Simulation summary

With r2SCAN+rVV10, we obtain for CuC3NH4I [P-1] a gap slope with pressure of -28.7 meV/GPa, a computed gap slope with log volume of 0.46 eV, a computed least direct gap slope with log volume of -0.41 eV and a hydrostatic bulk modulus of 16.1 GPa.
With DFT-r2SCAN, we obtain for OsBaF6 [R-3] a gap slope with pressure of -3.8 meV/GPa, a computed gap slope with log volume of 0.16 eV, a computed least direct gap slope with log volume of 0.19 eV, a log moment slope with log volume of 0.02 and a hydrostatic bulk modulus of 41.4 GPa.
Calculations on ZnNa2GeO4 [Pc] with DFT-r2SCAN yield a gap slope with pressure of 39.1 meV/GPa, a computed gap slope with log volume of -2.96 eV, a computed least direct gap slope with log volume of -2.36 eV and a hydrostatic bulk modulus of 75.8 GPa.
Calculations on Mn(HSO4)2 (manganese(II) bisulfate) [P21/c] with r2SCAN+U yield a gap slope with pressure of -63.4 meV/GPa, a computed gap slope with log volume of 1.67 eV, a computed least direct gap slope with log volume of 0.49 eV, a log moment slope with log volume of 0.01 and a hydrostatic bulk modulus of 26.4 GPa.
With r2SCAN+rVV10, we obtain for PdSO3 (palladium(II) sulfite) [P21/m] a gap slope with pressure of -21.5 meV/GPa, a computed gap slope with log volume of 0.64 eV, a computed least direct gap slope with log volume of -0.16 eV and a hydrostatic bulk modulus of 29.9 GPa.
Calculations on Sr3Pd2O6 [C2/c] with DFT-r2SCAN yield a gap slope with pressure of 11.5 meV/GPa, a computed gap slope with log volume of -1.23 eV, a computed least direct gap slope with log volume of -1.23 eV and a hydrostatic bulk modulus of 107 GPa.
With r2SCAN+rVV10, we obtain for olivine-type SnCa2S4 a gap slope with pressure of -4.8 meV/GPa, a computed gap slope with log volume of 0.21 eV, a computed least direct gap slope with log volume of 0.14 eV and a hydrostatic bulk modulus of 43.5 GPa.
With DFT-r2SCAN, we obtain for Sr4RhO6 [R-3c] a gap slope with pressure of -11.3 meV/GPa, a computed gap slope with log volume of 1.17 eV, a computed least direct gap slope with log volume of 0.91 eV, a log moment slope with log volume of 0.13 and a hydrostatic bulk modulus of 104 GPa.
With DFT-r2SCAN, we obtain for HfZnN2 [P3m1] a gap slope with pressure of 1.5 meV/GPa, a computed gap slope with log volume of -0.30 eV, a computed least direct gap slope with log volume of -6.56 eV and a hydrostatic bulk modulus of 200 GPa.
Calculations on TiCa2O4 [I4/mmm] with DFT-r2SCAN yield a gap slope with pressure of 10.2 meV/GPa, a computed gap slope with log volume of -1.57 eV, a computed least direct gap slope with log volume of -1.31 eV and a hydrostatic bulk modulus of 155 GPa.
Calculations on Rb3PS4 (rubidium tetrathiophosphate) [Pnma] with r2SCAN+rVV10 yield a gap slope with pressure of 111 meV/GPa, a computed gap slope with log volume of -2.33 eV, a computed least direct gap slope with log volume of -2.33 eV and a hydrostatic bulk modulus of 21.1 GPa.
With r2SCAN+U, we obtain for cavoite (V3CaO7) a gap slope with pressure of -13.4 meV/GPa, a computed gap slope with log volume of 0.56 eV, a computed least direct gap slope with log volume of 0.59 eV, a log moment slope with log volume of 0.13 and a hydrostatic bulk modulus of 42.0 GPa.